## amorphous Ge<sub>0.34</sub>Sb<sub>0.34</sub>Te<sub>0.32</sub>
r²SCAN+rVV10 results
remark: a learned potential made the glass; this method failed its lab check; its conductivities tend to be low
Allen-Feldman thermal conductivity at 300 K: 0.162 W m⁻¹ K⁻¹
thermal diffusivity a (T = 300 K): 0.124 mm²/s